Calculated properties

In2La3Zn (P-3m1) by r2SCAN+SOC -> density of states within about 0.4 eV of the Fermi level 0.797 states/eV per atom
BaPtZn3 (I4mm) by PET-OMAD-S (machine-learned potential) -> formation energy -0.4 eV/atom
NaTl2AlF6 (Fm-3m), Hg substituting for Tl, 1 in 8 by MS-B86bl (remark: doubtful: it includes the strain energy of another functional's geometry) -> substitution energy 2.5 eV
BiISr2, (11-20) thin film, ~10 Å thick, indexed on the ordered crystal's axes, outermost Bi replaced by As by PBEsol -> mean distance to the nearest neighbour 3.085 Å, height between the outermost atoms 6.937 Å, distance from a replaced site to the nearest atom of the rest of the film 2.945 Å
ErPtSb (F-43m), (110) surface, 4.6 Å film by r2SCAN -> work function 3.6 eV
BaNiGa2 (Cmcm), (001) surface, 10.6 Å film by PBEsol -> surface energy 1.0 J/m2
Ni2PdSn4 (P1) by HSE06 -> density of states within about 0.4 eV of the Fermi level 0.325 states/eV per atom
NaAlF4 (Cmcm), (110) surface, 7.1 Å film by vdW-DF2 -> electron affinity 2.6 eV
ordered TiTa0.75Nb0.25C2 (P-1), Si_{C} defect (site 4 of 4), 1 out of 16 by PET-MAD-S 1.6 (machine-learned potential) -> substitution energy 3.1 eV
ordered Ga0.6Al0.4Sb (100) (C2), 14.5 Å thick film by PBEsol -> computed smallest direct gap 0.441 eV [observed: Ga0.6Al0.4Sb (alloy, F-43m): band gap = 1.16 eV (300 K, cast ingot, p-type 8.6e17 to 2.8e18 cm-3, optical)]
Cu6MgO8 (Fm-3m) by LDA -> density of states within about 0.4 eV of the Fermi level 0.456 states/eV per atom
CrRu2 (10-10) (P6_3/mmc), 14.2 Å thick film by PBEsol -> mean distance to the nearest neighbour 2.416 Å, distance between the film's outermost nuclei 12.94 Å, shortest distance between two atoms 2.224 Å
ringwoodite (Mg2O4Si), Pd_{Si} defect, 1 out of 8 by r2SCAN+rVV10 -> computed widest gap near the Fermi level 3.455 eV, computed gap between filled and empty levels 0.000 eV [observed: undoped Mg2O4Si (forsterite, Pnma): band gap = 8.8 eV (298 K, approximate value)]
ordered Ge0.375Sn0.375Si0.25 (Cm) by r2SCAN -> electron effective mass 0.12 m_e
ZnSnSb2 (I-42d) by HSEsol -> computed widest gap near the Fermi level 0.401 eV, computed gap between filled and empty levels 0.401 eV [observed: band gap = 0.4 eV (chalcopyrite)]
Ag2AsS3 (Cm), Cl substituting for S (next to 2 Ag and 2 As), 1 in 15 by PBEsol -> density of states within about 0.4 eV of the Fermi level 0.120 states/eV per atom